Simulation summary

orthorhombic Cu$_{2}$CsI$_{3}$ (Cmcm, No. 63), (010) in-plane biaxial strain of +2.25% by SCAN => calculated smallest valence-to-conduction band gap at the same k-point 2.471 eV
PbS, 2D sheet by GGA-PBEsol => electron effective mass 0.15 mₑ
PtCu2Al (C2/m), +1% uniaxial strain along [100] by GGA-PBEsol => density of electronic states g(E) within roughly 0.2 eV on either side of the Fermi level 0.300 states/eV per atom, mean Fermi velocity ⟨v$_{F}$⟩ 8.379 10⁵ m/s
tetragonal ZrSiO (P4/nmm, No. 129) by LDA => density of electronic states g(E) within roughly 0.2 eV on either side of the Fermi level 0.185 states/eV per atom